Calculated properties

According to DFT (LDA), anion-substituted WZ Zn₀.₆₇Mg₀.₃₃O ([Se] = 4.17% of anions) (stress-free, one quasi-random Zn32Mg16O46Se2 cell) (remark: the same calculation in HSE06 missed its lab check) has a calculated band gap (counting any defect levels) of 1.3 eV.
According to HSE06 on r2SCAN+rVV10 geometries, germanium and cerium co-doped o-Hf₀.₅Zr₀.₅O₂ (Pbcn), dopant contents 3.12% Ge and 3.12% Ce of cation sites (stress-free, one quasi-random Hf15Zr15GeCeO64 cell) (remark: not checked against measurements) has a calculated band gap (counting any defect levels) of 4.3 eV.
At the HSE06 on r2SCAN+rVV10 geometries level, a bilayer of GaSe-type Ga2SSe (Se-Ga-Ga-S from the bottom) on HfS2 in AbC BaaB stacking (sites lettered from the bottom, anions in capitals, strained to a common lattice) (remark: not checked against measurements) shows a calculated band gap of 1.5 eV.
At the optB86b-vdW level, a bilayer of GaSe-type GaInS2 (S-Ga-In-S from the bottom) on GaSe-type GaInS2 (S-In-Ga-S from the bottom) in AbbA BccB stacking (sites lettered from the bottom, anions in capitals) (remark: not checked against measurements) shows a calculated band gap of 1.5 eV.